HfF4(100), ligand transfer F* + HBr → Br* + HF, which hands Br to a top Hf atom (originally bonded to 6 F), 1.52 nm² cell by r2SCAN+rVV10 (remark: not checked against measurements) => adsorption energy E<sub>ads</sub> prior to reaction, with negative values for exothermic adsorption -0.70 eV, reaction energy at infinite separation of both reactants and products 0.24 eV, energy of reaction from the isolated reactants to the adsorbed products, without desorption -0.32 eV, ΔE<sub>des</sub> of the gaseous product 0.56 eV
Si<sub>0.5</sub>Ge<sub>0.5</sub>(100) (2×1) reconstruction with one F on each atom of the dimers, etch step F2(g) → F (on a further Si and a further Ge) + F (on the site's own Ge), with the surface's Si-Ge parted (the first reaction of F2 near the Ge-Ge back bond of (*Ge)GeF3; once the site has reacted with 2 F2), 1.22 nm² surface cell by rev-vdW-DF2//r2SCAN+rVV10 (remark: not checked against measurements; one random arrangement of the alloy) => adsorption energy E<sub>ads</sub> prior to reaction, with negative values for exothermic adsorption -0.08 eV, reaction energy referenced to the separated reactants -5.79 eV
H/Ge(100)-(2×1) with H-Ge-Ge-H dimers, etch step (*Ge)2(*GeH)Ge(CH3) + HCl(g) → (*Ge)2GeCl(CH3) + *GeH2 (HCl breaking the Ge-Ge dimer bond), 1.28 nm² surface cell by HSE06-D3(BJ)//r2SCAN+rVV10 (remark: not checked against measurements) => adsorption energy ΔE<sub>ads</sub> of the unreacted species (more negative = more strongly bound) -0.20 eV, ΔE<sub>rxn</sub> from isolated reactants to product -0.44 eV
α-cristobalite SiO2(101) with 2.4 OSiMe3 and 2.4 OH per nm², reaction O-H* + InMe3 → O-InMe2* + CH4 (first ligand exchange), 1.63 nm² cell by HSE06-D3(BJ)//r2SCAN+rVV10 with a ωB97M-V cluster correction (remark: not checked against measurements) => binding energy of the reactant to the surface (negative if bound) -0.74 eV, energy of reaction ΔE<sub>r</sub> (reactants and products both separated) -1.16 eV, E(adsorbed products before desorption) − E(separated reactants) -1.39 eV, volatile by-product desorption energy 0.23 eV
θ-TaN(0001) with Ta termination, bare, etch step CF4(g) → CF3 (on 3 Ta) + F (on 3 Ta) (CF4 breaking its C-F bond), 0.89 nm² surface cell by RPBE//r2SCAN+rVV10 (remark: not checked against measurements; its electronic state is in doubt; the surface is metastable, as it has a lower form) => adsorption energy E<sub>ads</sub> prior to reaction, with negative values for exothermic adsorption 0.12 eV, reaction energy referenced to the separated reactants -1.75 eV
clean rutile TiO<sub>2</sub>(110) surface, ligand transfer O* + COF2 → O-COF* + F*, which hands F to a top Ti atom (originally bonded to 5 O), 1.15 nm² surface cell by r2SCAN+rVV10 (remark: not checked against measurements; sensitive to the slab's thickness) => adsorption energy E<sub>ads</sub> prior to reaction, with negative values for exothermic adsorption -1.27 eV, reaction energy referenced to the separated reactants -2.50 eV
Cl-terminated Ge(001)-(2×1), reaction AsH3(g) + Cl* → AsH2* + HCl(g) (exchange with a surface group; the two bonds swap partners) at a surface Sn atom next to Ge, 2.56 nm² surface cell by ωB97M-V//r2SCAN+rVV10 with a CCSD(T) cluster correction (remark: not checked against measurements) => E<sub>ads</sub> of the unreacted molecule (negative = bound) -0.24 eV, E<sub>rxn</sub> (separated products vs. separated reactants) -0.19 eV, energy of reaction from isolated reactants to adsorbed products, before any product desorbs -0.28 eV, energy of desorption of the gaseous product 0.10 eV
hydroxylated monoclinic HfO<sub>2</sub>(-111) surface with terminal and bridging OH densities of 2.3 and 2.3 nm⁻², respectively, reaction O-W(NtBu)2(NMe2)* + H2O → O-W(NtBu)2(OH)* + HNMe2 (co-reactant's ligand exchange; following O-H* + W(NtBu)2(NMe2)2 → O-W(NtBu)2(NMe2)* + HNMe2; the grafted W is bonded to two O of the surface), 1.31 nm² surface cell by ωB97M-V//r2SCAN+rVV10 (remark: not checked against measurements) => E<sub>ads</sub> of the unreacted molecule (negative = bound) -1.31 eV, E<sub>rxn</sub> (separated products vs. separated reactants) -0.25 eV, overall reaction energy at the best site found, separated reactants to separated products -0.49 eV, energy of reaction from isolated reactants to adsorbed products, before any product desorbs -1.03 eV, energy of desorption of the gaseous product 0.78 eV
bare Si(111), with adatoms and rest atoms (2×2), etch step SOCl2(g) → Cl (on 1 Si) + SOCl (on 1 Si) (SOCl2 breaking its S-Cl bond), 1.54 nm² cell by HSE06-D3(BJ)//r2SCAN+rVV10 (remark: not checked against measurements) => adsorption energy E<sub>ads</sub> prior to reaction, with negative values for exothermic adsorption -0.59 eV, reaction energy referenced to the separated reactants -3.20 eV, E(lowest product found) − E(separated reactants) for the same dissociation (product bonding may differ from the equation) -3.40 eV
β-Si3N4(0001) with 6.0 NH2 and 6.0 NH per nm², etch step (*N)2(*NH)SiBr + H2O(g) → (*N)2(*NH)Si(OH) + HBr(g) (H2O replacing Br), 1.50 nm² cell by HSE06-D3(BJ)//r2SCAN+rVV10 with a CCSD(T) cluster correction (remark: not checked against measurements) => adsorption energy ΔE<sub>ads</sub> of the unreacted species (more negative = more strongly bound) -0.47 eV, energy of reaction for infinitely separated reactants and products 0.08 eV, ΔE<sub>rxn</sub> from isolated reactants to adsorbed products (before desorption) -0.32 eV
clean GaSb(110) surface, reaction In(CH3)3(g) → In(CH3)2* + CH3* (dissociative adsorption; In(CH3)2 goes to the Sb atom and CH3 to the Ga atom) at two bonded surface atoms (bare Ga and bare Sb), 1.58 nm² surface cell by rev-vdW-DF2//r2SCAN+rVV10 (remark: not checked against measurements) => E<sub>ads</sub> of the unreacted molecule (negative = bound) -0.55 eV, energy of reaction, from isolated reactants to product -1.38 eV
AlN(0001) surface with hydrogen adatoms, reaction InCH3(g) + H* → InH(CH3)* (insertion in a surface bond) at a surface Al atom, three out of four top-layer atoms carry H, 1.00 nm² simulation cell by ωB97M-V//r2SCAN+rVV10 (remark: not checked against measurements) => E<sub>ads</sub> of the unreacted molecule (negative = bound) -2.62 eV
InN(000-1) surface with hydrogen adatoms, reaction CH3(g) + H* → CH4(g) (abstraction by a radical) at a surface N atom, three out of four top-layer atoms carry H, 1.30 nm² simulation cell by HSE06-D3(BJ)//r2SCAN+rVV10 (remark: not checked against measurements) => E<sub>ads</sub> of the unreacted molecule (negative = bound) -0.26 eV, E<sub>rxn</sub> (separated products vs. separated reactants) 0.04 eV, energy of reaction from isolated reactants to adsorbed products, before any product desorbs -0.18 eV, energy of desorption of the gaseous product 0.22 eV
a-InGaZnO<sub>4</sub> surface with an areal OH density of 6.9 × 10¹⁴ cm⁻², reaction O-H* + HfCp(NMe2)3 → O-Hf(C5H5)(NMe2)2* + HNMe2 (first ligand exchange), 1.16 nm² supercell by HSE06-D3(BJ)//r2SCAN+rVV10 (remark: not checked against measurements; one patch of a glass that a learned potential made) => binding energy of the reactant to the surface (negative if bound) -2.49 eV, energy of reaction ΔE<sub>r</sub> (reactants and products both separated) -1.72 eV, reaction energy ΔE at the best site sampled, with reactants and products at infinite separation -2.48 eV, E(adsorbed products before desorption) − E(separated reactants) -2.23 eV, volatile by-product desorption energy 0.52 eV
(0001) LaF<sub>3</sub>, ligand transfer F* + BF2Cl → Cl* + BF3, which hands Cl to a top La atom (originally bonded to 9 F), 1.33 nm² surface cell by rev-vdW-DF2//r2SCAN+rVV10 (remark: not checked against measurements) => adsorption energy E<sub>ads</sub> prior to reaction, with negative values for exothermic adsorption -1.11 eV, reaction energy at infinite separation of both reactants and products -0.70 eV, energy of reaction from the isolated reactants to the adsorbed products, without desorption -1.03 eV, ΔE<sub>des</sub> of the gaseous product 0.33 eV
(01-12) InF<sub>3</sub>, ligand transfer F* + NbCl5 → Cl* + NbFCl4, which hands Cl to a top In atom (originally bonded to 6 F), 1.17 nm² surface cell by ωB97M-V//r2SCAN+rVV10 (remark: not checked against measurements) => adsorption energy E<sub>ads</sub> prior to reaction, with negative values for exothermic adsorption -1.65 eV, reaction energy at infinite separation of both reactants and products -0.61 eV